Calculated properties

4H-carborundum (P63mc), substitutional gold on the carbon site, 4H polytype, hexagonal (h) C site, charge +3, no free-carrier scattering, 1e20 defects/cm³, averaged over directions by r2SCAN + T-matrix and Boltzmann transport (remark: this method missed its lab check on dopants that give free carriers; the defect's scattering is probably a little low) → lattice thermal conductivity (T = 300 K, boundary mean free path Λb = 20 nm) 24.3 W/(m K), lattice thermal conductivity (T = 300 K, boundary mean free path Λb = 100 nm) 51.8 W/(m K), lattice thermal conductivity (T = 300 K, boundary mean free path Λb = 1000 nm) 85.8 W/(m K)